compound & method & remark & surface exchange rate per path for the adatom at 25 °C [s⁻¹] & surface exchange rate per path for the adatom at 100 °C [s⁻¹] & surface exchange rate per path for the adatom at 250 °C [s⁻¹] & surface exchange rate per path for the adatom at 400 °C [s⁻¹] \\
\hline
a single Mo adatom on Ta(110) with Si in a quarter of its top layer & transition-state theory on r2SCAN+rVV10 & not checked against measurements; a lower route may have been missed; the added element's arrangement is assumed; the prefactor is assumed, and may be tenfold off & 1.5e-05 & 0.052 & 560 & 97000 \\
a single Ru adatom on Ru(0001) with Sb in a quarter of its top layer & transition-state theory on PBEsol & not checked against measurements; functionals disagree on its spin; the added element's arrangement is assumed; the prefactor is assumed, and may be tenfold off & 0.0066 & 5.6 & 12000 & 870000 \\